[TASK on r2SCAN geometries] Pmc2₁ MgZnO₂ with an Mo-for-Mg substitution level of 3.12% (6.6×10²⁰ cm⁻³), ordered alloy, periodic array of neutral dopants, at the undoped r2SCAN lattice, site symmetry 1, no spin-orbit coupling (remark: not checked against measurements; another form is close in energy, and other methods may prefer it; dopant states pin the Fermi level, so the carrier count is an estimate): centre energy of the second-lowest majority-spin Mo d band in the conduction band relative to E_v = 5.19 eV, minimum energy of the second-lowest majority-spin Mo d band within the conduction band, measured from the valence-band edge = 5.04 eV, top of the second-lowest majority-spin Mo d level in the conduction band above the valence band edge = 5.31 eV, filling fraction of the second-lowest Mo d level in the conduction band for the majority spin = 0.0 %, share on Mo of the second-lowest majority-spin Mo d level in the conduction band = 47 %